DFT results

Calculations on an O atom (bonded to 1 In and 2 Ga; 3.51 Å from the defect) at an O vacancy holding one H (charge +1; as H on metal; the missing O was bonded to 1 In, 1 Ga and 2 Zn; nearest metals Ga at 1.9 Å, In at 2.3 Å, Zn at 2.6 Å, Zn at 3.1 Å and In at 3.6 Å) in amorphous InGaZnO4 with LAK on r2SCAN geometries (remark: such values missed their lab check; a learned potential made the glass; includes a lasting rearrangement of the glass) yield a quadrupole coupling C_Q of ¹⁷O of 3.35 MHz.